formula, space group, case, theory, remark, result
Cd1 Ce1 Ni4, F4̄3m, -, PBE, -, minimum optical phonon frequency ω_min at the Γ point (imaginary modes negative) 108.2 cm^-1
Au1 Mg1 P1, P6̄2m, -, PBE, -, minimum optical phonon frequency ω_min at the Γ point (imaginary modes negative) -80.52 cm^-1
Ga3 In1 Sb4, P3m1, -, PBEsol, -, minimum optical phonon frequency ω_min at the Γ point (imaginary modes negative) 28.17 cm^-1
Cu3 In1, Pm3̄m, -, MACE-MPA-0 (machine-learned potential), -, minimum optical phonon frequency ω_min at the Γ point (imaginary modes negative) 95.56 cm^-1
tetragonal BaTiO₃, -, (100)-plane biaxial strain: +0.8%, rigid-ion Morse (force field), doubtful, minimum optical phonon frequency ω_min at the Γ point (imaginary modes negative) 189.4 cm^-1
HfMo3N4, P2/m, -, SevenNet-0 (machine-learned potential), -, minimum optical phonon frequency ω_min at the Γ point (imaginary modes negative) -105.5 cm^-1
Al2 S1 Se1, -, "free-standing 2D crystal, -2% in-plane biaxial strain", MACE-MPA-0 (machine-learned potential), -, minimum optical phonon frequency ω_min at the Γ point (imaginary modes negative) 70.66 cm^-1
ε-Fe, -, -, PET-MAD-S 1.6 (machine-learned potential), -, minimum optical phonon frequency ω_min at the Γ point (imaginary modes negative) 247.4 cm^-1
SiGe, P63mc, -, GFN1-xTB (tight binding), -, minimum optical phonon frequency ω_min at the Γ point (imaginary modes negative) 46.17 cm^-1
CuPt-ordered Ga₂PAs, -, (0001)-plane biaxial strain: -1%, MACE-MPA-0 (machine-learned potential), -, minimum optical phonon frequency ω_min at the Γ point (imaginary modes negative) 74.44 cm^-1
Al1 Ga2 N3, R3, -, PBE, -, minimum optical phonon frequency ω_min at the Γ point (imaginary modes negative) 152.9 cm^-1; average high-frequency dielectric constant 5.434; orientationally averaged refractive index in the long-wavelength limit 2.331; extraordinary minus ordinary refractive index 0.038
In4 S1 Se3, Pm3̄m, +3% strain applied along the [111] axis, PBEsol, -, minimum optical phonon frequency ω_min at the Γ point (imaginary modes negative) 30.99 cm^-1